Simulation summary

Se + Nb system (two neutral atoms in free space), ΔE = E_pair − ΣE_atom, lowest electronic state identified | scalar-relativistic MP2 (remark: not checked against measurements; less sure, as one determinant describes the pair poorly) | two-body interaction energy at 1.2 Å separation 71.40 eV
NaPb3 (Pm-3m), r2SCAN structure | r²SCAN with spin–orbit coupling | Fermi velocity averaged over the Fermi surface 8.38 ×10⁵ m/s
the gas-phase dissociative electron attachment e⁻ + PO(OH) → P(OH)⁻ + O | B2GP-PLYP-D3(BJ)//ωB97X-D3(BJ) (remark: not checked against measurements) | 0 K thermochemical limit for the reaction 6.50 eV
dissociative (e,2e) reaction of gas-phase SiH₂ClBr leading to neutral SiHClBr and the H⁺ ion | PBE0-D3(BJ)//ωB97X-D3(BJ) (remark: not checked against measurements) | 0 K thermochemical limit for the reaction 17.27 eV
a-SiO₂ (4.1 OH/nm²), reaction O-H* + Ru(chd)(CO)3 → O-Ru(CO)3(chd·H)* (Ru(chd)(CO)3 = tricarbonyl(1,3-cyclohexadiene)ruthenium) at a full inhibitor layer of bis(dimethylamino)dimethylsilane (bound by SiMe2(NMe2)2 + H* → SiC4H12N* + C2H7N; 2.1 per nm²), at a gas pressure of 10 Pa, in a 1.45 nm² simulation cell | transition-state theory on r²SCAN+rVV10 (remark: not checked against measurements; from a constrained structure, not a true saddle; one patch of a glass that a learned potential made; the final products' energy is unknown; the slab has a lower form; with estimated vibrations) | log10(r_net / s⁻¹) per site at 150 °C, competing reactions neglected -46.1 | log10(r_net / s⁻¹) per site at 250 °C, competing reactions neglected -37.6 | log10(r_net / s⁻¹) per site at 350 °C, competing reactions neglected -31.8
zircon-type HfSiO₄, V_{O}–V_{O} pair, charge +1, spin 1/2, about C2v symmetry, nucleus: O with 1 Si at 1.63 Å and 2 Hf at 2.14 to 2.22 Å, 3.51 Å from the atom with the most spin, mean of 4 alike | r²SCAN on HSE06 geometries | electric quadrupole interaction constant eQV_zz/h of O-17 -2.36 MHz | N↑ − N↓ in the atom's Voronoi cell 0.020 electrons
V_O in Pt(111)/a-SiO₂/Pt(111), 10.5 angstrom from the electrode's outer atomic plane at interface no. 2, inside non-crystalline SiO₂, bonding partners 2 Si, 9.9×10¹³ per square centimetre | HSE (remark: one site in one model; run without spin; not checked against measurements) | formation energy at the metal gate Fermi level, chemical potential from O₂ molecules 5.70 eV | gettering energy of this site's O into interior interstitial sites of the electrode (negative = favorable) 6.37 eV | E(O moved to nearer interface) − E(O at this site) 4.57 eV
cyclic adsorbate cyclo[CH₂CH₂CH₂CH₂CH₂CH₂] on an Ir(211) slab | optB88-vdW//rev-vdW-DF2 (remark: the same calculation in rev-vdW-DF2 missed its lab check on binding energies) | harmonic Gibbs free energy of adsorption at 10 Pa and 200 °C 0.15 eV | harmonic Gibbs free energy of adsorption at 10 Pa and 300 °C 0.38 eV | harmonic Gibbs free energy of adsorption at 10 Pa and 400 °C 0.61 eV
initially bare Pd(110), after adsorbing 18.7 Cl per nm², reaction HCl(g) → Cl(surface) + 1/2 H2(g), 0.86 nm² cell | rev-vdW-DF2//r²SCAN+rVV10 (remark: r2SCAN+rVV10 missed its lab check; a rebuilt layer, which a real surface needn't reach; its electronic state is in doubt; r2SCAN+rVV10's magnetism here may be an artefact) | mean energy of reaction for building up this coverage from zero -0.31 eV
a-HfO₂ (6.7 OH/nm²), reaction [C2H5O]* + MoCl5 → Cl* + [C2H5O]MoCl4 at a full inhibitor layer of ethanol (bound by EtOH + OH* → C2H5O* + H2O; 5.9 per nm²), at a gas pressure of 10 Pa, in a 1.19 nm² simulation cell | transition-state theory on r²SCAN+rVV10 (remark: not checked against measurements; an unconfirmed saddle; one patch of a glass that a learned potential made; with estimated vibrations) | lg(A/s⁻¹) for the forward reaction of the adsorbed reactant, T = 400 °C 10.8 | log k (base 10, k in s⁻¹) for the surface reaction from the adsorbed state at 400 °C 2.9
clean (001)-oriented C54 TiSi₂ surface, surface Ti atom (bonded to 8 Si, and to O of the adsorbate; level with the adsorbate-free surface's top heavy atom; one of 2 alike) beside intact adsorbed acetic acid, surface coverage 0.64 nm⁻² | r²SCAN+rVV10 (remark: the thin slab distorts; the surface is metastable, as it has a lower form) | d_min(Ti–Si) 2.55 angstrom | max. Ti-Si bond distance 2.92 angstrom | bond length between surface Ti and adsorbate O 2.29 angstrom
amorphous In-Ga oxide (In:Ga = 1:5), O atom (bonded to 3 Ga; 3.50 Å from the defect) at interstitial H (charge +1; as a hydroxyl; nearest metals Ga at 2.3 Å, Ga at 2.6 Å, Ga at 2.6 Å, Ga at 2.7 Å and Ga at 2.9 Å) | HSE06 on r²SCAN geometries (remark: such values missed their lab check; a learned potential made the glass) | electric quadrupole coupling constant C_Q of the O-17 nucleus 6.78 MHz
fluorinated alpha-Al₂O₃(0001), 15.3 F/nm², reaction Al(NMe2)* + 2 F* → Al vacancy + AlF2(NMe2)(g) at a top Al atom (originally bonded to 3 O and 3 F), 1.37 nm² surface cell | rev-vdW-DF2//r²SCAN+rVV10 (remark: not checked against measurements) | ΔE_des of the etch product 2.88 eV
gas-phase reaction AlH(N(CH3)2)2 → AlH(N(CH3)2) + N(CH3)2 | ωB97M(2)//PBE0-D3(BJ) (remark: not checked against measurements) | reaction enthalpy Δ_rH at T = 298 K 387.6 kJ mol⁻¹
InGaZnO₄ in a low-density amorphous state at 5.53 g/cm³, O atom (neighbours Ga at 1.84 Å (which has 4 O), Zn at 2.05 Å (4 O), Zn at 2.14 Å (4 O), Zn at 2.21 Å (5 O)), defect-free, melt-quenched sample 5 | LAK ΔSCF on r²SCAN geometries (remark: not checked against measurements; a learned potential made the glass) | E_B(O 1s) − ⟨E_B(O 1s, defect-free film)⟩ -0.05 eV
oxygen interstitial in an amorphous HfO₂ capacitor stack with Ru(0001) electrodes, 3.5 Å deep in the electrode from interface 1, areal density 10.5×10¹³ cm⁻² | r²SCAN (remark: one site in one model; not checked against measurements) | formation energy at the metal gate Fermi level, chemical potential from O₂ molecules 0.92 eV
wurtzite ZnO (P6₃mc), point defect Co_{Zn} | r²SCAN with HSE06 band edges (remark: such peaks were too low in GaN; this method missed its lab check on levels) | luminescence band maximum for radiative capture of a hole by the defect with charge 0 0.85 eV
Σ41 (910)[001] symmetric tilt grain boundary in fcc Rh | GGA-PBEsol (remark: the same calculation in r2SCAN missed its lab check) | specific grain boundary energy 1.605 J/m2
second transition structure along the aqueous reaction pathway for water-induced Ga–P scission in GaP modeled as a Ga(OH)₂(H₂O)-PH₂ cluster, 2 further explicit waters, in pure water, hydrolysis; at this point: Ga-P breaks | ωB97M-V/SMD//B3LYP-D4 | Wiberg index of the scissile Ga–P bond to the leaving group 0.26 | IAO-derived charge of the gallium center 1.28 e | IAO charge on the leaving P 0.15 e
clean (1̄11) surface of monoclinic ZrO₂, ordered monolayer of the carboxylic acid C11H5F17O2 (R-COOH → RCOO* + H*, R = 1H,1H,2H,2H-perfluorodecyl, H* on a surface anion), 3.38 × 10¹⁴ molecules/cm², 3 per cell | optB88-vdW on rev-vdW-DF2 geometries (remark: not checked against measurements) | average reaction energy per adsorbate (uncoated surface and gas as reference, negative = favourable) -3.35 eV
gaseous CrBr4, name: chromium tetrabromide | ωB97M-V//ωB97X-D3(BJ) | multiplicity of the most stable spin state 3
a-SiC:H with 42 at.% H (modeled as Si₄₀C₄₄H₆₀), reaction Si-C + H2 → Si-H + H-C of one molecule with one Si-C bond, at one typical 1.88 Å bond of the attacked SiC4 unit, leaving-group C attached to 2 H and 2 Si, its other bonds at 107°, 108° and 111° to this one | r²SCAN on r²SCAN+rVV10 geometries (remark: the same calculation in r2SCAN+rVV10 missed its lab check on reaction energies; the glass is a bond-switching model) | overall reaction energy from the free gas molecule and guest-free glass to the product (negative if downhill) 1.13 eV
trimethyl(pyrrolidino)silane adsorbed on diamond(100)-(2×1), with one H on each dimer atom, coverage 0.99 per nm², intact | r²SCAN+rVV10 | nearest nonbonded approach of adsorbate H to surface H 2.28 angstrom | largest Δd(C-N) on adsorption 0.012 angstrom
*CH₃NH → *CH₂NH + *H over Ru(0001) | r²SCAN+rVV10//rev-vdW-DF2 (remark: not checked against measurements) | reaction energy at infinite separation of the adsorbed species -0.28 eV